Simulation summary

* bare Mo(110), reaction MoF6 → MoF5* + F* (dissociative adsorption), 1.12 nm² cell: r²SCAN+rVV10 (remark: not checked against measurements; a structure isn't fully relaxed; other bonds change too) reaction energy from separated reactants to product -5.63 eV
* RuO(acac)* dissociation to Ru(acac)* + O* on the (10-15) surface of ruthenium, acac: acetylacetonate: rev-vdW-DF2 (remark: this method puts whole depositions too far uphill) surface reaction energy ΔE, each adsorbate in its own cell -0.33 eV
* the reaction PtF6* → PtF5* + F* on Si-terminated PtSi(011) (axes b < a < c): optB88-vdW//rev-vdW-DF2 (remark: this method puts whole depositions too far uphill) surface reaction energy ΔE, each adsorbate in its own cell -2.47 eV
* the reaction CF3C(O)2CHC(CF3)O* → CHC(CF3)O* + CF3C(O)O* on Ir(111): rev-vdW-DF2 (remark: not checked against measurements) surface reaction energy ΔE, each adsorbate in its own cell -0.90 eV
* dissociation of TaF4* into TaF3* and F* on N-terminated ε-TaN(10-11): RPBE//rev-vdW-DF2 (remark: this method puts whole depositions too far uphill) surface reaction energy ΔE, each adsorbate in its own cell -0.64 eV
* the reaction HBr* → Br* + H* on Si-terminated C54-TiSi2(111) precovered with 8.8 Br per nm², 1.36 nm² cell: r²SCAN+rVV10//rev-vdW-DF2 (remark: not checked against measurements; the surface itself rearranges; an adsorbed state may be short-lived; the layer has a lower arrangement that the search missed; the search may have missed a lower arrangement of the layer; may include a further rebuilding of the surface; the layer is metastable) surface reaction energy ΔE, each adsorbate in its own cell -1.09 eV
* hydroxylated SiO2(101) in the α-cristobalite phase with 4.9 single (Q³) silanol sites per nm², reaction O-H* + HfCl4 → O-HfCl3* + HCl, 1.63 nm² cell: ωB97M-V//r²SCAN+rVV10 (remark: not checked against measurements) reaction energy with the products still adsorbed, referenced to the separated reactants -0.79 eV, overall reaction energy, separated reactants to separated products -0.56 eV, ΔE, separated reactants → separated products, annealed surface -0.71 eV, desorption energy E_des of the gas-phase product 0.23 eV
* dissociation of adsorbed BC into adsorbed B and C on the (111) surface of rhodium: RPBE//rev-vdW-DF2 (remark: not checked against measurements) surface reaction energy ΔE, each adsorbate in its own cell -0.20 eV
* CO2* ⟶ CO* + O* at the Al-terminated (110) facet of γ-phase TiAl: RPBE//rev-vdW-DF2 (remark: not checked against measurements) surface reaction energy ΔE, each adsorbate in its own cell -1.48 eV
* amorphous HfO2 with 6.7 OH per 100 Å² of surface, reaction [C6H6N]* + MoO2Cl2 → Cl* + [C6H6N]MoO2Cl at a full inhibitor layer of aniline (bound by aniline + OH* → C6H6N* + H2O; 4.2 per nm²), 1.19 nm² cell: rev-vdW-DF2//r²SCAN+rVV10 (remark: not checked against measurements; one patch of a glass that a learned potential made) overall reaction energy, separated reactants to separated products -0.26 eV
* amorphous Si3N4 with 4.3 NH2 and 4.3 NH per 100 Å² of surface, reaction [C5H7O2]* + Mo(PhEt)2 → [C5H7O2]Mo(PhEt)* + PhEt (Mo(PhEt)2 = bis(ethylbenzene)molybdenum) at a full inhibitor layer of acetylacetone (enol) (bound by Hacac + NH2* → C5H7O2* + NH3; 3.4 per nm²), less one molecule per cell,, 1.16 nm² cell: r²SCAN+rVV10 (remark: not checked against measurements; its edge-sharing tetrahedra may be unusually reactive; one patch of a glass that a learned potential made; the slab has a lower form) overall reaction energy, separated reactants to separated products 0.37 eV
* loss of one F atom from adsorbed SiFN(CH3)2 to the surface, forming SiN(CH3)2* and F*, on Si-terminated MoSi2(112) in the tetragonal phase: optB88-vdW//rev-vdW-DF2 (remark: not checked against measurements; the surface itself rearranges) surface reaction energy ΔE, each adsorbate in its own cell 0.02 eV
* clean Cu(110), etch step HBr(g) → Br (on 2 Cu) + H (on 3 Cu) (HBr breaking its H-Br bond), 1.08 nm² cell: r²SCAN+rVV10 (remark: not checked against measurements) reaction energy relative to the separated reactants -2.16 eV
* CH2N* → CH2* + N* on Al/Rh-terminated RhAl(110): optB88-vdW//rev-vdW-DF2 (remark: not checked against measurements) surface reaction energy ΔE, each adsorbate in its own cell 0.97 eV
* amorphous TiO2 with 4.1 OH per 100 Å² of surface, reaction MoOCl4 → MoOCl3* + Cl*, 1.46 nm² cell: HSE06-D3(BJ)//r²SCAN+rVV10 (remark: not checked against measurements; one patch of a glass that a learned potential made) reaction energy with the products still adsorbed, referenced to the separated reactants -1.74 eV
* stepped silicon (001)-(2×1) surface, rebonded SB edge structure, all other surface sites capped by H, reaction C2H4(g) → C2H4* (addition to dangling bonds; one C atom bonds to each site) at two neighbouring rebonded atoms at a step's foot (bare Si and bare Si), 4.73 nm² cell: ωB97M-V//r²SCAN+rVV10 (remark: not checked against measurements) reaction energy from separated reactants to product -2.93 eV